- tetragonal MnCoPt [No. 107], +0.5% (100) biaxial strain: PBEsol volume 12.6 Å3/atom
- purple plague (AuAl2), under uniaxial strain of +1% in the [111] direction: PET-OMAD-S (machine-learned potential) (remark: without LO-TO splitting) highest optical phonon frequency at Γ 258 1/cm
- orthorhombic CuTaS3 [No. 38], in the NaTaS3 lattice: LAK near-Fermi-level density of states (DOS, window half-width ≈ 0.2 eV) 0.121 states/eV per atom
- hexagonal silica (SiO2) [No. 180]: PBE0@PBE computed electronic band gap 8.14 eV [measured: SiO2 (phase not stated): band gap 8.8 eV (approximate value)]
- tetragonal Bi2FeAlO6 [No. 123]: LAK magnetic moment 0.48 μ_B/atom
- PdTaNbSe6, two-dimensional structure: LDA near-Fermi-level density of states (DOS, window half-width ≈ 0.2 eV) 0.193 states/eV per atom
- trigonal SnSi4C5 [No. 156], +0.8% (0001) biaxial strain: GW (G₀W₀@PBE) computed min. direct gap 3.078 eV
- tetragonal HfZrN2 [No. 123], -0.8% (001) biaxial strain: PBEsol near-Fermi-level density of states (DOS, window half-width ≈ 0.2 eV) 0.303 states/eV per atom, mean carrier speed at the Fermi energy 10.20 10⁵ m/s, strain energy Es 3.305 meV/atom, average in-plane stress (tensile positive) -5.610 GPa